Simulation summary

At the r2SCAN meta-GGA level, antiperovskite Lu3InN in Pm-3m shows an elastic constant (C11) of 213 GPa, an elastic constant (C12) of 48.9 GPa and an elastic constant (C44) of 77.9 GPa.
At the r2SCAN meta-GGA level, Al<sub>2</sub>Ir<sub>3</sub>Zr in P4/mmm, tetragonal shows a mean Bader basin volume (Zr) of 12.4 Å³, a mean Bader basin volume (Ir) of 22.6 Å³ and a mean Bader basin volume (Al) of 4.3 Å³.